DFT results

C₄H₅IN₂O in P1̄ (at 2 GPa) was studied in PBEsol+D3, where its hole effective mass (harmonic mean over directions) equals 2.453 m₀.
Within r2SCAN meta-GGA, In₇As₄Sb₃ in R3 is found to have a unit-cell parameter a of 11.78 angstrom, a cell length c of 10.91 angstrom, a mass per unit volume of 5.575 g cm⁻³ and a nearest-neighbor distance averaged over all atoms of 2.690 angstrom.